First-principles data

Cd4RbCs3O2Se4 in P1, triclinic; HSE06; theoretical density 5.118 g cm⁻³; average nearest-neighbour interatomic distance 2.568 Å; unit-cell parameter a 7.062 Å; unit-cell parameter b 7.798 Å; cell length c 8.749 Å; mean nearest-neighbour (NN) distance of cesium for a coordination number of 2 3.150 Å
In3AlGa4Mn4 in Imm2, orthorhombic; PBEsol (remark: not the ground state); theoretical density 7.009 g cm⁻³; average nearest-neighbour interatomic distance 2.536 Å; unit-cell parameter a 5.416 Å; unit-cell parameter b 8.621 Å; cell length c 8.830 Å; mean nearest-neighbour (NN) distance of aluminum for a coordination number of 10 2.755 Å
Cr2TiO6 in P-31m, trigonal; r2SCAN; theoretical density 4.733 g cm⁻³; average nearest-neighbour interatomic distance 1.914 Å; unit-cell parameter a 4.818 Å; cell length c 4.326 Å; mean nearest-neighbour (NN) distance of chromium for a coordination number of 6 1.907 Å
Cd2Zn2Ca4As3P in Pm, monoclinic; HSE06; theoretical density 4.410 g cm⁻³; average nearest-neighbour interatomic distance 2.729 Å; unit-cell parameter a 6.902 Å; unit-cell parameter b 4.233 Å; cell length c 10.13 Å; conventional unit-cell parameter β 101.0 °